Calculated properties

| crystal | symmetry | functional | remark | bulk over shear modulus | longitudinal sound speed [km/s] | transverse sound speed [km/s] | mean sound speed [km/s] | Debye temperature [K] | minimum lattice thermal conductivity [W/(m K)] |
|---|---|---|---|---|---|---|---|---|---|
| Mn2ZrBC | Cmcm, orthorhombic | r2SCAN meta-GGA | metallic, and in good metals electrons carry most of the heat | 1.56 | 7.27 | 4.28 | 4.74 | 632 | 1.8 |
| Zn2Pt3Ti | P4/mmm, tetragonal | r2SCAN meta-GGA | metallic, and in good metals electrons carry most of the heat | 2.51 | 4.58 | 2.34 | 2.62 | 320 | 0.86 |
| Al3W | C2/m, monoclinic | r2SCAN meta-GGA | metallic, and in good metals electrons carry most of the heat | 1.42 | 6.42 | 3.87 | 4.28 | 517 | 1.3 |
| Al4PdRhSr2 | Amm2, orthorhombic | r2SCAN meta-GGA | metallic, and in good metals electrons carry most of the heat | 1.61 | 4.81 | 2.81 | 3.11 | 329 | 0.73 |
| Y3Mg2CrS8 | R-3m | r2SCAN meta-GGA | - | 2.53 | 5.72 | 2.91 | 3.26 | 341 | 0.79 |
| Sc(HPO4)(H2PO4)·H2O | P21/c, monoclinic | r2SCAN meta-GGA | - | 1.34 | 4.83 | 2.95 | 3.26 | 445 | 1.3 |
| MnY2Ge2 | C2/m, monoclinic | r2SCAN meta-GGA | metallic, and in good metals electrons carry most of the heat | 1.33 | 5.30 | 3.25 | 3.58 | 386 | 0.86 |
| FeRh2Ir8 | C2/m | r2SCAN meta-GGA | metallic, and in good metals electrons carry most of the heat | 1.70 | 5.53 | 3.17 | 3.53 | 436 | 1.1 |
| AgIn2S4 | Fd-3m | r2SCAN meta-GGA | metallic, and in good metals electrons carry most of the heat | 6.97 | 4.15 | 1.44 | 1.64 | 172 | 0.49 |
| Al2AuNi2 | P4/mbm, tetragonal | r2SCAN meta-GGA | metallic, and in good metals electrons carry most of the heat | 2.62 | 5.19 | 2.61 | 2.93 | 370 | 1.0 |
| Pd5LaCa4 | P4/mmm, tetragonal | r2SCAN meta-GGA | metallic, and in good metals electrons carry most of the heat | 2.53 | 3.87 | 1.97 | 2.21 | 234 | 0.55 |
| Ag5Mg7La | Imm2, orthorhombic | r2SCAN meta-GGA | metallic, and in good metals electrons carry most of the heat | 2.61 | 4.16 | 2.09 | 2.35 | 254 | 0.61 |